Computed values

pristine (110) facet of GaP, reaction Be (adatom) + Ga (top layer) → Be (top layer) + Ga (adatom) (incorporation of an adatom), in-plane supercell area of 1.25 nm² by HSE06-D3(BJ)//r2SCAN+rVV10 (remark: not checked against measurements) -> E_inc, negative when favourable -1.36 eV